Calculated properties

rhombohedral C4NbZr3 [No. 166] was studied in r²SCAN, where its plasma frequency equals 4.09 eV, its rms Fermi velocity equals 5.62 ×10⁵ m/s, its resistivity times mean free path equals 17.2 ×10⁻¹⁶ Ω m², its lowest plasma frequency equals 3.84 eV, its highest plasma frequency equals 4.21 eV and its resistivity times mean free path along best axis equals 16.3 ×10⁻¹⁶ Ω m².
Within r²SCAN, rhombohedral Co3Ga2Ti2 [No. 166] is found to have a plasma frequency of 2.65 eV, a rms Fermi velocity of 3.48 ×10⁵ m/s, a resistivity times mean free path of 25.2 ×10⁻¹⁶ Ω m², a lowest plasma frequency of 2.34 eV, a highest plasma frequency of 2.79 eV and a resistivity times mean free path along best axis of 22.7 ×10⁻¹⁶ Ω m².
Within r²SCAN, hexagonal Cr6ScSi6 [No. 191] is found to have a plasma frequency of 4.09 eV, a rms Fermi velocity of 3.92 ×10⁵ m/s, a resistivity times mean free path of 12.1 ×10⁻¹⁶ Ω m², a lowest plasma frequency of 3.55 eV, a highest plasma frequency of 4.99 eV and a resistivity times mean free path along best axis of 8.39 ×10⁻¹⁶ Ω m².
Within r²SCAN, tetragonal N4OTi8 [No. 115] is found to have a plasma frequency of 2.82 eV, a rms Fermi velocity of 2.41 ×10⁵ m/s, a resistivity times mean free path of 17.1 ×10⁻¹⁶ Ω m², a lowest plasma frequency of 2.77 eV, a highest plasma frequency of 2.91 eV and a resistivity times mean free path along best axis of 16.6 ×10⁻¹⁶ Ω m².
Within r²SCAN, orthorhombic CCaRu2Si [No. 63] is found to have a plasma frequency of 3.66 eV, a rms Fermi velocity of 3.42 ×10⁵ m/s, a resistivity times mean free path of 13.3 ×10⁻¹⁶ Ω m², a lowest plasma frequency of 2.88 eV, a highest plasma frequency of 4.05 eV and a resistivity times mean free path along best axis of 11.1 ×10⁻¹⁶ Ω m².
orthorhombic Cu2Ga3Hf [No. 65] was studied in r²SCAN, where its plasma frequency equals 5.75 eV, its rms Fermi velocity equals 7.91 ×10⁵ m/s, its resistivity times mean free path equals 12.6 ×10⁻¹⁶ Ω m², its lowest plasma frequency equals 4.05 eV, its highest plasma frequency equals 7.16 eV and its resistivity times mean free path along best axis equals 7.87 ×10⁻¹⁶ Ω m².
Within r²SCAN, monoclinic LaMg3Sn2 [No. 12] is found to have a plasma frequency of 2.72 eV, a rms Fermi velocity of 4.02 ×10⁵ m/s, a resistivity times mean free path of 29.9 ×10⁻¹⁶ Ω m², a lowest plasma frequency of 2.27 eV, a highest plasma frequency of 3.13 eV and a resistivity times mean free path along best axis of 23.4 ×10⁻¹⁶ Ω m².
tetragonal Ga8NiY2 [No. 123] was studied in r²SCAN, where its plasma frequency equals 5.32 eV, its rms Fermi velocity equals 7.51 ×10⁵ m/s, its resistivity times mean free path equals 13.9 ×10⁻¹⁶ Ω m², its lowest plasma frequency equals 3.83 eV, its highest plasma frequency equals 5.93 eV and its resistivity times mean free path along best axis equals 11.5 ×10⁻¹⁶ Ω m².
Within r²SCAN, hexagonal CaPbZn [No. 194] is found to have a plasma frequency of 1.52 eV, a rms Fermi velocity of 5.65 ×10⁵ m/s, a resistivity times mean free path of 128 ×10⁻¹⁶ Ω m², a lowest plasma frequency of 0.78 eV, a highest plasma frequency of 1.78 eV and a resistivity times mean free path along best axis of 96.7 ×10⁻¹⁶ Ω m².
Within r²SCAN, monoclinic CaO8Ta4 [No. 8] is found to have a plasma frequency of 1.89 eV, a rms Fermi velocity of 3.65 ×10⁵ m/s, a resistivity times mean free path of 52.5 ×10⁻¹⁶ Ω m², a lowest plasma frequency of 1.28 eV, a highest plasma frequency of 2.31 eV and a resistivity times mean free path along best axis of 39.2 ×10⁻¹⁶ Ω m².
rhombohedral BaPd2Zn [No. 166] was studied in r²SCAN, where its plasma frequency equals 4.74 eV, its rms Fermi velocity equals 7.38 ×10⁵ m/s, its resistivity times mean free path equals 17.1 ×10⁻¹⁶ Ω m², its lowest plasma frequency equals 3.24 eV, its highest plasma frequency equals 5.34 eV and its resistivity times mean free path along best axis equals 14.0 ×10⁻¹⁶ Ω m².
Y2ScZn2 [Immm] was studied in r²SCAN, where its plasma frequency equals 3.32 eV, its rms Fermi velocity equals 3.27 ×10⁵ m/s, its resistivity times mean free path equals 15.9 ×10⁻¹⁶ Ω m², its lowest plasma frequency equals 2.26 eV, its highest plasma frequency equals 4.27 eV and its resistivity times mean free path along best axis equals 9.82 ×10⁻¹⁶ Ω m².
Sr2Pt3AuSi4 [P-4m2] was studied in r²SCAN, where its plasma frequency equals 4.69 eV, its rms Fermi velocity equals 6.39 ×10⁵ m/s, its resistivity times mean free path equals 15.0 ×10⁻¹⁶ Ω m², its lowest plasma frequency equals 2.24 eV, its highest plasma frequency equals 5.52 eV and its resistivity times mean free path along best axis equals 10.9 ×10⁻¹⁶ Ω m².
Within r²SCAN, ScRh2Sn [P4/mmm] is found to have a plasma frequency of 4.32 eV, a rms Fermi velocity of 5.18 ×10⁵ m/s, a resistivity times mean free path of 14.8 ×10⁻¹⁶ Ω m², a lowest plasma frequency of 2.99 eV, a highest plasma frequency of 6.17 eV and a resistivity times mean free path along best axis of 7.98 ×10⁻¹⁶ Ω m².
Within r²SCAN, Sc11Pt4Al9 [Cmmm] is found to have a plasma frequency of 2.92 eV, a rms Fermi velocity of 3.82 ×10⁵ m/s, a resistivity times mean free path of 24.9 ×10⁻¹⁶ Ω m², a lowest plasma frequency of 1.65 eV, a highest plasma frequency of 4.33 eV and a resistivity times mean free path along best axis of 13.0 ×10⁻¹⁶ Ω m².
monoclinic Cu4Zn4Zr3 [No. 12] was studied in r²SCAN, where its plasma frequency equals 3.10 eV, its rms Fermi velocity equals 2.96 ×10⁵ m/s, its resistivity times mean free path equals 16.4 ×10⁻¹⁶ Ω m², its lowest plasma frequency equals 2.56 eV, its highest plasma frequency equals 3.35 eV and its resistivity times mean free path along best axis equals 13.6 ×10⁻¹⁶ Ω m².
monoclinic O5Rb5U [No. 12] was studied in r²SCAN+U, where its plasma frequency equals 1.44 eV, its rms Fermi velocity equals 4.35 ×10⁵ m/s, its resistivity times mean free path equals 106 ×10⁻¹⁶ Ω m², its lowest plasma frequency equals 0.06 eV, its highest plasma frequency equals 2.08 eV and its resistivity times mean free path along best axis equals 53.0 ×10⁻¹⁶ Ω m².
rhombohedral ordered Hf0.25Zr0.75Co2 [No. 160] was studied in r²SCAN, where its plasma frequency equals 2.99 eV, its rms Fermi velocity equals 2.94 ×10⁵ m/s, its resistivity times mean free path equals 17.6 ×10⁻¹⁶ Ω m², its lowest plasma frequency equals 2.93 eV, its highest plasma frequency equals 3.02 eV and its resistivity times mean free path along best axis equals 17.3 ×10⁻¹⁶ Ω m².
cubic ordered Sr0.5Ca0.5Mg2 [No. 216] was studied in r²SCAN, where its plasma frequency equals 4.68 eV, its rms Fermi velocity equals 5.71 ×10⁵ m/s and its resistivity times mean free path equals 14.6 ×10⁻¹⁶ Ω m².
KMo2O2Cl6 [C2/m] was studied in r²SCAN+U+rVV10, where its plasma frequency equals 1.89 eV, its rms Fermi velocity equals 3.79 ×10⁵ m/s, its resistivity times mean free path equals 63.3 ×10⁻¹⁶ Ω m², its lowest plasma frequency equals 0.00 eV, its highest plasma frequency equals 3.26 eV and its resistivity times mean free path along best axis equals 21.9 ×10⁻¹⁶ Ω m².
monoclinic BiNbSe [No. 12] was studied in r²SCAN, where its plasma frequency equals 3.40 eV, its rms Fermi velocity equals 5.55 ×10⁵ m/s, its resistivity times mean free path equals 24.6 ×10⁻¹⁶ Ω m², its lowest plasma frequency equals 1.96 eV, its highest plasma frequency equals 4.13 eV and its resistivity times mean free path along best axis equals 18.7 ×10⁻¹⁶ Ω m².
Within r²SCAN, tetragonal Ni6Pd2Pt [No. 136] is found to have a plasma frequency of 5.19 eV, a rms Fermi velocity of 3.72 ×10⁵ m/s, a resistivity times mean free path of 9.70 ×10⁻¹⁶ Ω m², a lowest plasma frequency of 4.88 eV, a highest plasma frequency of 5.33 eV and a resistivity times mean free path along best axis of 9.56 ×10⁻¹⁶ Ω m².
Hf2InB [R-3m] was studied in r²SCAN, where its plasma frequency equals 4.71 eV, its rms Fermi velocity equals 6.13 ×10⁵ m/s, its resistivity times mean free path equals 13.8 ×10⁻¹⁶ Ω m², its lowest plasma frequency equals 3.30 eV, its highest plasma frequency equals 5.28 eV and its resistivity times mean free path along best axis equals 11.1 ×10⁻¹⁶ Ω m².
tetragonal AlGe2Ni7 [No. 139] was studied in r²SCAN, where its plasma frequency equals 3.49 eV, its rms Fermi velocity equals 3.62 ×10⁵ m/s, its resistivity times mean free path equals 15.7 ×10⁻¹⁶ Ω m², its lowest plasma frequency equals 3.30 eV, its highest plasma frequency equals 3.84 eV and its resistivity times mean free path along best axis equals 12.0 ×10⁻¹⁶ Ω m².